Calculated properties

Within optB88-vdW//rev-vdW-DF2, the reaction NH3* → NH2* + H* on Ru(0001) precovered with 2.0 tmm per nm² (1.02 nm² cell, tmm: trimethylenemethane) (remark: the same calculation in rev-vdW-DF2 missed its lab check on clean surfaces' barriers; any barrier to entering the layer is left out) is found to have an energy of the transition state relative to the gas-phase reactant of 0.27 eV.

Within optB88-vdW//rev-vdW-DF2, dissociation of adsorbed HI into H* and I* on Mo(110) at an I precoverage of 6.2 nm⁻² (supercell area of 1.12 nm²) (remark: the same calculation in rev-vdW-DF2 missed its lab check on clean surfaces' barriers; any barrier to entering the layer is left out) is found to have an energy of the transition state relative to the gas-phase reactant of -0.17 eV.

CH₃OH(a) → CH₂OH(a) + H(a) on the Rh(111) surface with a preadsorbed chlorine density of 6.0 atoms/nm² (supercell area of 1.01 nm²) was studied in optB88-vdW//rev-vdW-DF2 (remark: the same calculation in rev-vdW-DF2 missed its lab check on clean surfaces' barriers; any barrier to entering the layer is left out), where its energy of the transition state relative to the gas-phase reactant equals 0.06 eV.

the reaction Ir(EtCp)(cod)* → Ir(cod)* + (EtCp)* on Ir(111) (cod: 1,5-cyclooctadiene) was studied in RPBE//rev-vdW-DF2 (remark: the saddle is mainly another motion than the bond's breaking), where its energy of the transition state relative to the gas-phase reactant equals 1.62 eV.